{"formula": "Ca2Mg3Y", "sg": "P4/mmm", "case": "zinc replacing magnesium (14-fold site), 1 out of 12", "xc": "hybrid DFT (HSE06)", "near-Fermi-level density of states (DOS, window half-width ≈ 0.4 eV) [states/eV per atom]": 0.715}
{"formula": "Al3N2As", "sg": "P3m1", "xc": "DFT (r2SCAN)", "near-Fermi-level density of states (DOS, window half-width ≈ 0.4 eV) [states/eV per atom]": 0.094}
{"formula": "MgLaPd", "sg": "P-62m", "xc": "revTPSS", "near-Fermi-level density of states (DOS, window half-width ≈ 0.4 eV) [states/eV per atom]": 0.747}
{"formula": "Sc2HfP2", "sg": "P4/mbm", "xc": "DFT (PBEsol)", "near-Fermi-level density of states (DOS, window half-width ≈ 0.4 eV) [states/eV per atom]": 0.683}
{"formula": "HfPt2Ni", "sg": "P4/mmm", "case": "scandium replacing hafnium, 1 out of 8", "xc": "SOGGA", "remark": "doubtful", "near-Fermi-level density of states (DOS, window half-width ≈ 0.4 eV) [states/eV per atom]": 0.259}
{"formula": "Pt2AuCu3Pd2", "sg": "Fmmm", "xc": "DFT-LDA", "near-Fermi-level density of states (DOS, window half-width ≈ 0.4 eV) [states/eV per atom]": 0.866}
{"formula": "CrPd9Cu2", "sg": "P4/mmm", "case": "neutral palladium vacancy (site 3 of 4), 48-atom supercell", "xc": "BEEF-vdW", "remark": "not the ground state", "near-Fermi-level density of states (DOS, window half-width ≈ 0.4 eV) [states/eV per atom]": 1.088, "spin polarization near the Fermi level [%]": 22.92, "total magnetic moment per cell [Bohr magnetons]": 11.47, "highest spin moment of any atom [Bohr magnetons]": 2.890}
{"formula": "HfWC", "sg": "P31m", "case": "neutral W-on-Hf antisite, 27-atom cell", "xc": "DFT (PBEsol)", "near-Fermi-level density of states (DOS, window half-width ≈ 0.4 eV) [states/eV per atom]": 0.403}
{"formula": "PdAu3In3Sn3", "sg": "P3m1", "xc": "DFT (PBEsol)", "remark": "doubtful", "near-Fermi-level density of states (DOS, window half-width ≈ 0.4 eV) [states/eV per atom]": 0.327}
{"formula": "Sb2AsS2", "sg": "C2/m", "case": "tungsten replacing arsenic, 1 out of 6", "xc": "rVV10", "near-Fermi-level density of states (DOS, window half-width ≈ 0.4 eV) [states/eV per atom]": 0.287}
{"formula": "ScMnPb", "sg": "P4/nmm", "xc": "optB88-vdW", "near-Fermi-level density of states (DOS, window half-width ≈ 0.4 eV) [states/eV per atom]": 0.919, "spin polarization near the Fermi level [%]": -25.70, "highest spin moment of any atom [Bohr magnetons]": 3.525}
{"formula": "Hf2IrSi2", "sg": "C2/m", "case": "Bi substituting for Si, 1 in 12", "xc": "hybrid DFT (HSE06)", "near-Fermi-level density of states (DOS, window half-width ≈ 0.4 eV) [states/eV per atom]": 0.259}
{"formula": "YHf2Rh3", "sg": "P4/mmm", "case": "neutral rhodium vacancy (13-fold site), 24-atom supercell", "xc": "optB88-vdW", "near-Fermi-level density of states (DOS, window half-width ≈ 0.4 eV) [states/eV per atom]": 0.741}
{"formula": "TiMo3Te8", "sg": "Pmm2", "case": "I substituting for Te (site 3 of 4), 1 in 16", "xc": "rVV10", "near-Fermi-level density of states (DOS, window half-width ≈ 0.4 eV) [states/eV per atom]": 0.411}
{"formula": "SrMgCu2", "sg": "P63/mmc", "case": "neutral copper interstitial, 32-atom supercell", "xc": "SG4", "near-Fermi-level density of states (DOS, window half-width ≈ 0.4 eV) [states/eV per atom]": 0.472}
{"formula": "Ti5GeSb2", "sg": "C2/c", "case": "silicon replacing germanium, 1 out of 4", "xc": "DFT (r2SCAN)", "near-Fermi-level density of states (DOS, window half-width ≈ 0.4 eV) [states/eV per atom]": 0.795}
{"formula": "Y2CoIn8", "sg": "Cmmm", "xc": "hybrid DFT (HSE06)", "near-Fermi-level density of states (DOS, window half-width ≈ 0.4 eV) [states/eV per atom]": 0.332}
{"formula": "CrNbCN", "sg": "R3m", "case": "molybdenum replacing niobium, 1 out of 7", "xc": "DFT (r2SCAN)", "remark": "doubtful", "near-Fermi-level density of states (DOS, window half-width ≈ 0.4 eV) [states/eV per atom]": 0.232, "spin polarization near the Fermi level [%]": -38.50, "total magnetic moment per cell [Bohr magnetons]": 13.22, "highest spin moment of any atom [Bohr magnetons]": 2.278}
{"formula": "anti-ThCr2Si2-type La2BiO2", "case": "fluorine replacing oxygen, 1 out of 10", "xc": "DFT (r2SCAN)", "near-Fermi-level density of states (DOS, window half-width ≈ 0.4 eV) [states/eV per atom]": 0.172}
{"formula": "SrRh2As2", "sg": "I4/mmm", "case": "Sb substituting for As, 1 in 10", "xc": "HSE12s", "near-Fermi-level density of states (DOS, window half-width ≈ 0.4 eV) [states/eV per atom]": 0.422}
{"formula": "MgCu2-type BaPt2", "case": "copper replacing platinum, 1 out of 16", "xc": "DFT-LDA", "near-Fermi-level density of states (DOS, window half-width ≈ 0.4 eV) [states/eV per atom]": 0.469}
{"formula": "Fe2Co2PtNi3", "sg": "Pmm2", "case": "neutral oxygen in an interstitial position, 32-atom supercell", "xc": "SCAN+rVV10", "near-Fermi-level density of states (DOS, window half-width ≈ 0.4 eV) [states/eV per atom]": 0.595, "spin polarization near the Fermi level [%]": -56.66, "total magnetic moment per cell [Bohr magnetons]": 49.68, "highest spin moment of any atom [Bohr magnetons]": 3.218}
{"formula": "hexagonal yttrium disilicide", "xc": "HISS", "near-Fermi-level density of states (DOS, window half-width ≈ 0.4 eV) [states/eV per atom]": 0.464}
{"formula": "CaPd2GeSi", "sg": "P4/nmm", "case": "neutral Si vacancy, 40-atom cell", "xc": "optB88-vdW", "near-Fermi-level density of states (DOS, window half-width ≈ 0.4 eV) [states/eV per atom]": 0.467}
{"formula": "V5W11", "sg": "P4/mmm", "case": "neutral W-on-V antisite (site 2 of 3), 32-atom cell", "xc": "r2SCAN+rVV10", "near-Fermi-level density of states (DOS, window half-width ≈ 0.4 eV) [states/eV per atom]": 0.445}
{"formula": "MnFePd3Ni3", "sg": "P4mm", "case": "silver replacing manganese, 1 out of 4", "xc": "DFT-LDA", "near-Fermi-level density of states (DOS, window half-width ≈ 0.4 eV) [states/eV per atom]": 0.939, "spin polarization near the Fermi level [%]": -21.25, "total magnetic moment per cell [Bohr magnetons]": 32.61, "highest spin moment of any atom [Bohr magnetons]": 3.501}
{"formula": "TiNi2Sn", "sg": "Fm-3m", "case": "Ta substituting for Ti, 1 in 8", "xc": "hybrid DFT (HSE06)", "near-Fermi-level density of states (DOS, window half-width ≈ 0.4 eV) [states/eV per atom]": 0.357}
{"formula": "V3Nb2Cr2", "sg": "C2/m", "xc": "hybrid DFT (HSE06)", "near-Fermi-level density of states (DOS, window half-width ≈ 0.4 eV) [states/eV per atom]": 0.774}
{"formula": "NbW2", "sg": "P-3m1", "xc": "hybrid DFT (HSE06)", "near-Fermi-level density of states (DOS, window half-width ≈ 0.4 eV) [states/eV per atom]": 0.406}
{"formula": "La3Al4Si6", "sg": "P-3m1", "case": "neutral aluminum vacancy (site 1 of 2), 52-atom supercell", "xc": "rev-vdW-DF2", "near-Fermi-level density of states (DOS, window half-width ≈ 0.4 eV) [states/eV per atom]": 0.294}
{"formula": "Ta4Nb2C3", "sg": "P3m1", "xc": "optB88-vdW", "near-Fermi-level density of states (DOS, window half-width ≈ 0.4 eV) [states/eV per atom]": 0.342}
{"formula": "Mo4Co3NiGe4", "sg": "Pm", "xc": "DFT (PBEsol)", "near-Fermi-level density of states (DOS, window half-width ≈ 0.4 eV) [states/eV per atom]": 0.913, "ΔE_mix vs. Pnma MoCoGe and Pnma MoNiGe [meV/atom]": 4.255}